SrPb₂Bi in P4/mmm, +1.6% equibiaxial strain in (110), other strain components zero
functional: vdW-DF-C09
remark: doubtful: the differences between the cells may be largely numerical noise or rounding
min. optical phonon freq. at Γ (imag. as negative): 38.79 cm⁻¹

In₂Al₂N₃As in Pm, (001) plane strained biaxially by -2%
functional: r2SCAN meta-GGA
min. optical phonon freq. at Γ (imag. as negative): 58.62 cm⁻¹

Sr₂OS in R3̄m
functional: PET-OMat-S (machine-learned potential)
min. optical phonon freq. at Γ (imag. as negative): 95.03 cm⁻¹
mean κ_lat (T = 300 K): 2.356 W m-1 K-1
phonon thermal conductivity perpendicular to the c-axis at room temperature: 2.127 W m-1 K-1
lattice thermal conductivity parallel to c (300 K): 2.812 W m-1 K-1
average lattice thermal conductivity of the isotopically pure crystal at room temperature: 2.360 W m-1 K-1

LaAuGa₂ in R3̄m
functional: PET-OMAD-S (machine-learned potential)
min. optical phonon freq. at Γ (imag. as negative): 15.92 cm⁻¹

Ca₂OTe in P4/nmm
functional: r2SCAN meta-GGA
min. optical phonon freq. at Γ (imag. as negative): 61.62 cm⁻¹

cotunnite-type magnesium dihydride
functional: r2SCAN meta-GGA
min. optical phonon freq. at Γ (imag. as negative): 130.1 cm⁻¹

Ti₂AuC in R3m
functional: DFT (PBEsol)
min. optical phonon freq. at Γ (imag. as negative): 68.94 cm⁻¹
phonon resistivity ρ_ph perpendicular to c at room temperature: 65.02 uOhm cm
e-ph resistivity at room temperature (I ∥ c): 134.8 uOhm cm
λ_ep: 0.837
electron mean free path λ (300 K): 1.903 nm

Li₂ZnGeTe₄ in I4̄2m
functional: DFT (PBEsol)
min. optical phonon freq. at Γ (imag. as negative): 44.97 cm⁻¹

HgScAu₂Si₂ in P6̄m2, +4.5% equibiaxial strain in (0001), other strain components zero
functional: DFT (PBEsol)
min. optical phonon freq. at Γ (imag. as negative): 37.05 cm⁻¹

YNiIn in P6̄2m
functional: PET-MAD-S 1.6 (machine-learned potential)
min. optical phonon freq. at Γ (imag. as negative): 89.37 cm⁻¹

CaAuCuGe₂ in I4̄m2
functional: PET-OMat-S (machine-learned potential)
min. optical phonon freq. at Γ (imag. as negative): 35.59 cm⁻¹

MoIn₂SbO₈ in Cmmm
functional: SevenNet-0 (machine-learned potential)
remark: not the ground state
min. optical phonon freq. at Γ (imag. as negative): 98.59 cm⁻¹